Simulation summary

Task: estimate the SOGGA result for a slab cut parallel to the (100) plane of FeCo4Ge (about 15 Å thick (on the ordered crystal's own axes)).
Answer: workfunction 4.3 eV

Q: What does r2SCAN+D4 give for Ag3Cu (11-20) [#187] (4.2 Å film) (remark: doubtful)?
A: The workfunction is 4.3 eV.

Task: estimate the SCAN+rVV10 result for PdSnSe2 (11-20) [#166] (7.9 Å film).
Answer: workfunction 4.6 eV

Task: estimate the vdW-DF2 result for CuAsSe (100) [#62] (17.4 Å film).
Answer: workfunction 4.7 eV

Task: estimate the vdW-DF2 result for HfTiCoIn (110) [#99] (8.4 Å film).
Answer: workfunction 4.4 eV

Q: What does hybrid DFT (HSE06) give for the (010) surface of Y2Ni2Ga [Immm] (10.6 Å film)?
A: The workfunction is 3.4 eV.

Task: estimate the DFT (PBEsol) result for Mn5Co2 (100) [#15] (10.7 Å film) (remark: doubtful).
Answer: workfunction 4.0 eV

Task: estimate the HISS result for Zr5FePt2 (100) [#55] (10.7 Å film).
Answer: workfunction 3.0 eV

Task: estimate the r2SCAN+D3(BJ) result for the (110) surface of Ba2LaRhO6 [Fm-3m] (9.0 Å film).
Answer: workfunction 4.1 eV

Q: What does DFT (PBEsol) give for Zr2Ir6B (111) [#225] (4.6 Å film)?
A: The workfunction is 5.0 eV.

Task: estimate the WC result for the (110) surface of HfTe4 [P4/mcc] (18.4 Å film).
Answer: workfunction 4.3 eV

Q: What does HISS give for a sheet of Ta2BSe2 [R-3m] (2 layers) (remark: doubtful)?
A: The workfunction is 5.5 eV.

Task: estimate the hybrid DFT (HSE06) result for Ni6Zn2C (111) [#225] (4.2 Å film).
Answer: workfunction 5.0 eV

Task: estimate the HSE06+D3(BJ) result for a 2D slab of NbMoS3Se [#8] (2 layers) (remark: doubtful: this k-mesh is coarse for a metal).
Answer: workfunction 6.0 eV

Q: What does hybrid DFT (HSE06) give for TiNbO4 (110) [#109] (7.1 Å film)?
A: The workfunction is 4.2 eV.

Q: What does DFT (LDA) give for the (100) surface of Sc5In2Al [I4/mmm] (8.9 Å film)?
A: The workfunction is 3.1 eV.

Q: What does DFT (r2SCAN) give for iodine substituting for tellurium (ITe) (next to 3 Cu and 2 Ti) in a sheet of Cu2TiTe3 (5.56% I) (remark: doubtful)?
A: The workfunction is 4.3 eV.

Task: estimate the DFT (r2SCAN) result for Y4ScS4 (110) [#87] (11.9 Å film).
Answer: workfunction 2.6 eV

Q: What does hybrid DFT (HSE06) give for Pt4Ni5 (110) [#12] (10.0 Å film)?
A: The workfunction is 4.6 eV.

Task: estimate the WC result for Ba2CuO4 (001) [#139] (12.8 Å film).
Answer: workfunction 3.0 eV

Task: estimate the r2SCAN+SOC result for Rb2PtTe2 (100) [#71] (6.0 Å film).
Answer: workfunction 3.4 eV

Task: estimate the DFT (LDA) result for Cr4Fe (100) [#12] (11.5 Å film).
Answer: workfunction 4.5 eV

Task: estimate the DFT (PBEsol) result for the (100) surface of Y8RuCu2 [C2/m] (8.1 Å film).
Answer: workfunction 3.1 eV

Task: estimate the DFT (LDA) result for the (110) surface of Ni5As [C2/m] (12.2 Å film).
Answer: workfunction 5.3 eV